{"compound": "B2NP", "space_group": "P3m1", "system": "+1% biaxial strain in the (10-10) plane", "method": "GFN1-xTB (tight binding)", "lowest zone-center optical phonon frequency (negative if imaginary) [cm⁻¹]": 270.0}
{"compound": "tetragonal Ge1 Ru2 Si1 Y1", "space_group": "I4mm, #107", "system": "+1% (001) biaxial strain", "method": "HSE12+SOC", "calculated energy band gap [eV]": 0.0}
{"compound": "hexagonal Ge1 Hf1 Mn1", "space_group": "P-62m, #189", "method": "PET-OMat-S (machine-learned potential)", "cell volume per atom [Å³ per atom]": 16}
{"compound": "orthorhombic Co4 Nb1 Ta4 W2 Zr1", "space_group": "Amm2, #38", "system": "-0.75% (001) biaxial strain", "method": "DFT-PBEsol", "remark": "without LO-TO splitting", "highest Γ-point phonon frequency [cm⁻¹]": 344}
{"compound": "orthorhombic Ag2 Cd1 Pb1 S2 Se2", "space_group": "Fmm2, #42", "method": "DFT-PBEsol", "density of states N(E) averaged over approximately EF ± 0.2 eV [states/eV per atom]": 0.224}
{"compound": "cubic sodium tetraselenophosphate", "space_group": "I-43m, #217", "method": "DFT-PBEsol", "lowest zone-center optical phonon frequency (negative if imaginary) [cm⁻¹]": 59.14}
{"compound": "monoclinic C2 Ge1 Si4 Sn5", "space_group": "Cm, #8", "system": "-1% (001) biaxial strain", "method": "DFT-r2SCAN", "first-shell Ge bond distance (max.) [angstrom]": 2.137, "strain perpendicular to the (001) plane [%]": 0.431}
{"compound": "monoclinic Mo3 S3 Se2 Te1", "space_group": "Cm, #8", "method": "r2SCAN+D3(BJ)", "harmonic average of the effective mass of holes over crystal directions [m0]": 0.923}
{"compound": "tetragonal Nb2 Ni1 Ru1", "space_group": "P4/mmm, #123", "system": "cell parameters taken from W2RuNi", "method": "r2SCAN+rVV10", "magnetization M [μ_B/atom]": 0.0}
{"compound": "trigonal As2 Ca1 Mg2 O8", "space_group": "P-3, #147", "system": "cell parameters taken from CaMg2P2O8", "method": "DFT-r2SCAN", "remark": "without LO-TO splitting", "highest Γ-point phonon frequency [cm⁻¹]": 1065}
{"compound": "tetragonal Al2 Ga1 In1 P4", "space_group": "P-42m, #111", "method": "DFT-r2SCAN", "remark": "without LO-TO splitting", "highest Γ-point phonon frequency [cm⁻¹]": 425}
{"compound": "MgAg2SiSe4", "space_group": "I-4", "method": "r2SCAN+rVV10", "cell volume per atom [Å³ per atom]": 25}
{"compound": "tetragonal Ba1 Cd1 Se4 Ti1", "space_group": "P4/nbm, #125", "method": "DFT-HSE06", "calculated minimum direct energy gap [eV]": 2.869}
{"compound": "monoclinic S4 Se2 Te1 Zn7", "space_group": "Cm, #8", "method": "Stillinger-Weber (force field)", "lowest zone-center optical phonon frequency (negative if imaginary) [cm⁻¹]": 52.81}
{"compound": "triclinic ordered Sn0.75Ge0.25S2", "space_group": "P1, #1", "method": "DFT-PBEsol", "low-frequency dielectric constant": 12}
{"compound": "Mg3Ru", "space_group": "P63/mmc", "method": "DFT-HSE06", "calculated energy band gap [eV]": 0.0}